r2SCAN with semicore states predicts that a Ga atom (bonded to 4 O at 1.83 to 1.92 Å) (the higher in coupling of 2 such) in a-Ga2O3 (melt-quench model no. 6, without defects) (remark: such values missed their lab check; a learned potential made the glass) has a quadrupole coupling C_Q of ⁷¹Ga of 35.0 MHz.